Task: estimate the r2SCAN meta-GGA result for LaIrZn2 (space group R3m, no. 160).
Answer: ωp 4.34 eV, RMS Fermi velocity 4.93 ×10⁵ m/s, resistivity–mean free path product (ρλ) 13.9 ×10⁻¹⁶ Ω m², smallest intraband plasma frequency 3.44 eV, largest intraband plasma frequency 4.72 eV and resistivity × MFP along the best axis 11.9 ×10⁻¹⁶ Ω m²

Task: estimate the r2SCAN meta-GGA result for CaLa2Co4Ga2 (space group C2/m).
Answer: net magnetization 0.59 μB per atom

Q: What does r2SCAN meta-GGA give for ZrTiC (space group Pmmn)?
A: The average volume of zirconium atoms by Bader partitioning is 20.8 Å3, the average volume of titanium atoms by Bader partitioning is 10.7 Å3 and the average volume of carbon atoms by Bader partitioning is 14.5 Å3.

Q: What does r2SCAN meta-GGA give for La2IrAuZn4 (space group Amm2, no. 38)?
A: The imaginary part of the interband dielectric function at 0.5 eV is 67, the imaginary part of the interband dielectric function at 0.75 eV is 40, the imaginary part of the interband dielectric function at 1 eV is 31, the imaginary part of the interband dielectric function at 1.25 eV is 28, the imaginary part of the interband dielectric function at 1.5 eV is 24 and the imaginary part of the interband dielectric function at 2 eV is 21.